Computed values

Compound, System, Functional, Remark, "O K-edge XANES onset shift (same atom, with defect minus without) [eV]", O K-edge XAS spectral centroid relative to that of the same atom in the absence of the defect [eV]
amorphous InGaZnO4, "O atom (of a hydroxyl; neighbours Ga at 2.00 Å (which has 5 O), In at 2.28 Å (5 O); H at 0.982 Å; 0.98 Å from the defect) at interstitial H (charge +1; as a hydroxyl; nearest metals Ga at 2.4 Å, In at 2.6 Å, Ga at 2.8 Å, Ga at 2.9 Å and Zn at 3.0 Å)", LAK with a full core hole on r2SCAN geometries, such values missed their lab check; a learned potential made the glass; includes a lasting rearrangement of the glass, 1.74, 0.63